Calculated properties

[r2SCAN] Cu7O3 [C2/c] (remark: the magnetic order is undecided): magnetic moment = 0.0 μ_B/atom
[HSE06] SrAgNbO4 [Cccm]: magnetic moment = 0.0 μ_B/atom
[r2SCAN+rVV10] HfZnP [P3]: magnetic moment = 0.0 μ_B/atom
[r2SCAN] NaCuMn2Se3 [Cmcm]: magnetic moment = 0.0 μ_B/atom
[r2SCAN] CaTiC [P-3m1] (remark: the magnetic order is undecided): magnetic moment = 0.1 μ_B/atom
[r2SCAN] ErCrCoSi2 [P4/nmm] (remark: 4f moments left out): magnetic moment = 0.0 μ_B/atom
[r2SCAN+rVV10] Ga2AlSbSe3 [Cm]: magnetic moment = 0.0 μ_B/atom
[r2SCAN+rVV10] ZrAs2Se5 [P-3m1]: magnetic moment = 0.0 μ_B/atom
[r2SCAN] TiVN2 [I41/amd]: magnetic moment = 0.0 μ_B/atom
[r2SCAN+rVV10] Sc3Si4Bi3 [C2/m]: magnetic moment = 0.0 μ_B/atom
[r2SCAN] TiNb2Fe4Sn [P4/mmm]: magnetic moment = 0.0 μ_B/atom
[r2SCAN] FeCo3 [Fm-3m]: magnetic moment = 2.1 μ_B/atom